First-principles data

| compound | system | functional | remark | bond length O-Hf [Å] | bond length O-Zr (to the adsorbate) [Å] | hydrogen-bond length from H to its acceptor (accepted from O) [Å] | hydrogen-bond length from H to its acceptor (accepted from N) [Å] |
|---|---|---|---|---|---|---|---|
| hydroxylated monoclinic HfO₂(1̄11) surface (2.3 terminal OH/nm², 2.3 bridging OH/nm²) | surface O atom (bonded to Hf, and to Zr of the adsorbate; accepting an H bond from N, accepting an H bond from O; level with the adsorbate-free surface's top heavy atom) beside reacted Zr(NMe2)4 (split into C6H18N3Zr (on Hf and O) and C2H7N (with H from the slab, with no bond to the surface)), adsorption density 0.76 nm⁻² | r2SCAN+rVV10 | other products may be lower | 2.07 | 1.94 | 1.86 | 2.02 |